First-principles data

Within PBE+D3, GaLaSrO4 (#107) (+1.5% biaxial (110) strain at constant perpendicular cell length) is found to have a mean electron mass of 0.73 m_e. HfGeO4 (#115) was studied in DFT-LDA, where its mean electron mass equals 0.24 m_e. Within revPBE, CSiO4 (Cmmm) is found to have a mean electron mass of 0.47 m_e. cubic BaCl2 (Fm-3m) (+1.5% uniaxial strain along [001], other dimensions held) was studied in DFT-LDA (remark: doubtful), where its mean electron mass equals 0.85 m_e. Within DFT-LDA, Ge2Y2Te5 (#164) is found to have a mean electron mass of 0.17 m_e. AlInSe3 (#8) was studied in DFT (PBEsol), where its mean electron mass equals 0.14 m_e. TiSi3O8 (#12) (keeping the GeSi3O8 lattice) was studied in vdW-DF-C09, where its mean electron mass equals 2.22 m_e. Within optB88-vdW, ScPb2SbO6 (P4/mmm) (-1% uniaxial strain along [110]) is found to have a mean electron mass of 0.32 m_e. AgKBrI (#160) was studied in DFT (PBE), where its mean electron mass equals 0.29 m_e. Within DFT (PBE), a freestanding sheet of Ge2SSe (remark: doubtful) is found to have a mean electron mass of 0.20 m_e. TiO2 (#166) was studied in GLLB-SC, where its mean electron mass equals 1.16 m_e. Experimentally, TiO2 (anatase, I41/amd) has an electron mass of 1 m_e (single crystal). SrGa2As2 (P21/c) was studied in GLLB-SC, where its mean electron mass equals 0.36 m_e.